First-principles data

| crystal | space group | system | functional | remark | result |
|---|---|---|---|---|---|
| zinc-blende GaAs | F-43m, cubic | vacancy-O pair (V_As–O_As), net spin moment: 1 μB for charge -1, 0 μB for charge -2, metastable defect configuration for charge -1 | DD-r2SCAN | one charge is never the lowest (negative U); the same atoms are lower as another defect; such values missed their lab check | relaxation energy in charge state -1, from the equilibrium geometry of charge state -2 0.38 eV; relaxation energy in charge state -2, from the equilibrium geometry of charge state -1 0.56 eV |
| H2 on Ir(211) with 14.6 preadsorbed F atoms per nm² | - | slab area 1.09 × 10⁻¹⁴ cm² per cell | rev-vdW-DF2 | the layer has a lower arrangement that the search missed | sum of net atomic Bader charges over the adsorbate 0.01 e; Δφ on adsorption 0.00 eV; upper end of the adsorbate's harmonic vibrational spectrum 4282 cm⁻¹ |
| am-Al2O3 with 7.2 F per nm² of surface | - | ligand transfer F* + SiBr4 → Br* + SiFBr3, which hands Br to a top Al atom (originally bonded to 2 O and 2 F), periodic surface cell, 1.11 nm² in area | RPBE//r2SCAN+rVV10 | not checked against measurements; one patch of a glass that a learned potential made; the surface is metastable, as it has a lower form | reactant adsorption energy before reaction (negative means binding) 0.19 eV; overall reaction energy, separated reactants to separated products -0.14 eV; energy change from the separated reactants to the products as adsorbed, desorption not included 0.11 eV; ΔE_des of the gaseous product -0.25 eV |
| w-AlN | - | Y-Li pair (Y_Al–Li_Al), most stable geometry for each charge state | DD-r2SCAN | not checked against measurements | lowest principal elastic dipole moment at charge -1 and EF = Ev (positive sign: defect expands the lattice) 3.5 eV; middle eigenvalue of the elastic dipole tensor, charge state -1, EF at the valence band maximum (positive for lattice expansion) 29.0 eV; largest eigenvalue of the defect force-dipole tensor at charge -1, with the Fermi level at the valence band edge (positive when the defect expands the lattice) 30.4 eV |
| hydroxylated monoclinic HfO2(-111) surface (2.3 terminal OH/nm², 2.3 bridging OH/nm²) | - | surface O atom (bonded to Hf, and to W of the adsorbate; accepting an H bond from O; level with the adsorbate-free surface's top heavy atom) beside the adsorbed product of the step O-W(NtBu)2(NMe2)* + H2O → O-W(NtBu)2(OH)* + HNMe2 (earlier: W(NtBu)2(NMe2)2 binds at O-H and loses NMe2 as HNMe2), θ = 0.76 nm⁻² | r2SCAN on r2SCAN+rVV10 geometries | the product may have lower forms | Q_Bader of O (ground state) -1.16 e; Bader charge on O in the core-hole state, including the charge of the hole -0.72 e |
| [Ir(H2O)6]³⁺ + C2H3O2⁻ ⇌ [Ir(C2H3O2)(H2O)5]²⁺ + H2O in water | - | ligand, in any protonation state: acetate | LC-ωPBE-D3(BJ)/SMD//B3LYP-D4 with no outer waters | the same calculation in ωB97M-V/SMD missed its lab check; the method's mean absolute error on like measurements is 10.4 log units | log10 of the complex formation constant at 25 °C 16.8 |
| tmeda adsorbed on Al-terminated NiAl(100) | - | tmeda: tetramethylethylenediamine | r2SCAN+rVV10//rev-vdW-DF2 | the same calculation in rev-vdW-DF2 missed its lab check on binding energies | harmonic free energy of adsorption at 10 Pa and 200 °C -0.33 eV; harmonic free energy of adsorption at 10 Pa and 300 °C -0.03 eV; harmonic free energy of adsorption at 10 Pa and 400 °C 0.28 eV |
| AbbA BcA HfSSe/GaSe bilayer, HfSSe on top with its Se plane facing GaSe, then Hf, then S | - | stacking listed bottom to top, anions in uppercase, layers strained to a common in-plane lattice constant | optB86b-vdW | not checked against measurements | valence band maximum with respect to the top-surface vacuum level -5.897 eV; conduction band minimum relative to the top vacuum level -5.110 eV |
| one H solute atom at a substitutional site 5.2 Å under the FM Ni(100) surface | - | including vacancy formation, with H sitting at the side of the vacancy | r2SCAN+rVV10 on rescaled rev-vdW-DF2 geometries | the same calculation in rev-vdW-DF2 missed its lab check on pure metals | energy to substitute H for Ni, with H from ½ H2(g) and Ni returned to ferromagnetic Ni(s) 1.40 eV |
| tetragonal P42/nmc Hf0.5Zr0.5O2 with Ag substituting 6.25% of the cation sites and charge-compensating vacancies on 4.69% of the O sites | - | zero external stress, random alloy modelled by one Hf15Zr15Ag2O61 SQS | r2SCAN+rVV10 | the tetragonal cell is distorted, and is tetragonal only on average | mean qB(Ag) 0.66 e; mean qB(Hf) 2.73 e; mean qB(Zr) 2.69 e; mean qB(O) -1.35 e |
| Ruddlesden-Popper Sr5Ti4O13 with 1 Ca for Sr in 2 formula units | - | stress-free, space group P1 | DD-PBE0 on r2SCAN+rVV10 geometries | not checked against measurements | calculated electronic band gap 3.38 eV |
| the gas-phase protolysis Ti(CH3CH(CH3)O)4 + CH3OH → Ti(CH3CH(CH3)O)3(CH3O) + CH3CH(CH3)OH | - | - | ωB97M-V//ωB97X-D3(BJ) | this method missed its lab check on transition metals' reaction enthalpies | enthalpy of reaction at 298 K 4.8 kJ mol⁻¹; ΔrG(100 °C, 1 bar) -4.4 kJ mol⁻¹; ΔrG(200 °C, 1 bar) -7.2 kJ mol⁻¹; ΔrG(300 °C, 1 bar) -10.1 kJ mol⁻¹; ΔrG(400 °C, 1 bar) -13.0 kJ mol⁻¹ |